Simulation summary

r2SCAN meta-GGA predicts that a neutral Co-on-Mn antisite in cubic InCo4Mn [F-43m] (supercell size: 24 atoms, reference: pure elements) has an energy of formation of 1.08 eV. OFR2 predicts that a neutral missing Ag atom (next to 4 Ag and 6 Al) in monoclinic Al7Ag5Y [C2] (supercell size: 26 atoms, reference: pure elements) (remark: doubtful: it includes the strain energy of another functional's geometry) has an energy of formation of 0.73 eV. r2SCAN meta-GGA gives a neutral missing Cd atom (site 5 of 6) in monoclinic Cd6SSeTe4 [Cm] (supercell size: 24 atoms, reference: pure elements) an energy of formation of 3.41 eV. r2SCAN+rVV10 gives a neutral missing Nb atom in tetragonal NiPtNb2 [I4/mmm] (supercell size: 36 atoms, reference: pure elements) an energy of formation of 2.28 eV. GGA-PBEsol gives a neutral As-on-Sn antisite in SnAs [I4mm] (32-atom cell, Sn-rich) an energy of formation of 0.62 eV. r2SCAN meta-GGA predicts that a neutral missing Mo atom (site 3 of 3) in monoclinic AlMo5Nb6 [C2/m] (supercell size: 24 atoms, reference: pure elements) has an energy of formation of 2.78 eV. r2SCAN+D4 gives a neutral As-on-Ga antisite (site 2 of 2) in triclinic Al2Ga2In3As7 [P1] (supercell size: 28 atoms, reference: pure elements) an energy of formation of 2.26 eV. r2SCAN meta-GGA predicts that a neutral Pt-on-Y antisite in YPtAu2 [I-4m2] (36-atom cell, from the pure elements) has an energy of formation of 3.37 eV. HSE06 hybrid DFT predicts that a neutral Tl interstitial in trigonal AlMnTlF6 [P312] (supercell size: 27 atoms, reference: pure elements) (remark: doubtful: it includes the strain energy of another functional's geometry) has an energy of formation of 2.69 eV. optB88-vdW predicts that a neutral missing Rh atom (next to 3 Rh and 5 Zn) in orthorhombic Zn5Rh5Sr2 [Pmmm] (supercell size: 24 atoms, reference: pure elements) (remark: doubtful: it includes the strain energy of another functional's geometry) has an energy of formation of 1.18 eV. PET-OMAD-S (machine-learned potential) predicts that a neutral missing C atom (next to 2 Nb and 4 V) in monoclinic Nb2TaV2C5 [C2/m] (supercell size: 30 atoms, reference: pure elements) has an energy of formation of -0.57 eV. r2SCAN+D4 predicts that a neutral K vacancy in RbKAuSb [P21/m] (32-atom cell, from the pure elements) has an energy of formation of 1.70 eV. GGA-PBEsol gives a neutral missing Ga atom in tetragonal GaZr4Sb [P4/mcc] (supercell size: 24 atoms, reference: pure elements) an energy of formation of 3.13 eV. PET-OMat-S (machine-learned potential) predicts that a neutral missing Ge atom in orthorhombic ordered Si0.5Ge0.125Sn0.375 [Amm2] (supercell size: 32 atoms, reference: pure elements) has an energy of formation of 1.70 eV. SG4 predicts that a neutral In-on-Sc antisite (site 2 of 2) in monoclinic GaIn3Sc2N6 [Pm] (supercell size: 24 atoms, reference: pure elements) has an energy of formation of 4.20 eV. PET-MAD-S 1.6 (machine-learned potential) predicts that neutral He at an interstitial site in monoclinic InAgRbCl6 [C2] (supercell size: 27 atoms, reference: pure elements) has an energy of formation of 0.18 eV.